Calculated properties

r²SCAN run on MgPd6Cu [P4/mmm] finished: real part of the dielectric function at 633 nm = -11, imaginary part of the relative permittivity at 633 nm = 18
r²SCAN run on LaAu2Si2 [I4/mmm] finished: number of 5d electrons per lanthanum atom in filled states = 2.3, centroid of the occupied La 5d PDOS (E_F = 0) = -2.98 eV, number of 4f electrons per lanthanum atom in filled states = 0.2, centroid of the occupied La 4f PDOS (E_F = 0) = -2.15 eV, number of 5d electrons per gold atom in filled states = 9.6, centroid of the occupied Au 5d PDOS (E_F = 0) = -5.52 eV
r²SCAN run on Ca8RhSn2 [C2/m] finished: computed E_g^SOC = 0.00 eV
r2SCAN+U run on La3MnO6 [Cmc21] finished: modulus of rigidity (G) = 44.4 GPa, elastic modulus (E) = 117 GPa, Poisson ratio = 0.32, mass per unit volume = 5.91 g/cm3, inverse volume compressibility = 105 GPa, universal anisotropic index = 0.32